First-principles data

When the reaction Rh(C2H4)2(acac)* → Rh(C2H4)2* + acac* on Rh(211) precovered with 7.9 O per nm² (1.78 nm² cell, acac: acetylacetonate) is calculated with RPBE//rev-vdW-DF2 (remark: the barrier may be too high, as the path starts above the reactants' lowest state; the saddle has no imaginary mode on a rigid slab; the layer rearranges into a higher form than its reference, and a lower one may exist; DFT didn't follow the whole path; it binds differently on the clean surface), the transition-state destabilization relative to the clean surface, both energies referenced to the gas (positive = less stable) is 2.76 eV.
We ran optB88-vdW//rev-vdW-DF2 on the reaction H2* → 2 H* on Ru(0001) precovered with 9.8 NH per nm² (1.02 nm² cell) (remark: the same calculation in rev-vdW-DF2 missed its lab check on clean surfaces' barriers; the layer rearranges into a higher form than its reference, and a lower one may exist; getting through the layer probably has a higher barrier; it binds differently on the clean surface) and found that its transition-state destabilization relative to the clean surface, both energies referenced to the gas (positive = less stable) is 0.53 eV.